Computed values

[ωB97M-V//ωB97X-D3(BJ)] reaction IrF₃Cl(g) + e⁻ → IrF₂Cl⁺(g) + F(g) + 2e⁻ (remark: not checked against measurements; a ground state's spin is unsure): 0 K thermochemical threshold energy = 13.87 eV
[PBE0-D3(BJ)//ωB97X-D3(BJ)] gas-phase ion-pair formation e⁻ + Mo(dmae) → Mo⁻ + dmae⁺ (rearranged) + e⁻, dmae: 2-dimethylaminoethoxo (remark: not checked against measurements): 0 K thermochemical threshold energy = 7.78 eV
[PBE0-D3(BJ)//ωB97X-D3(BJ)] Ru(CO)₄⁻ + C₂H₄⁺ ion-pair channel of gas-phase Ru(C₂H₄)(CO)₄ under electron impact (remark: not checked against measurements): 0 K thermochemical threshold energy = 9.52 eV
[B2GP-PLYP-D3(BJ)//ωB97X-D3(BJ)] gas-phase dissociative ionization e⁻ + GaMe(NMe3) → GaMe⁺ + NMe3 + 2 e⁻ (remark: not checked against measurements): 0 K thermochemical threshold energy = 8.28 eV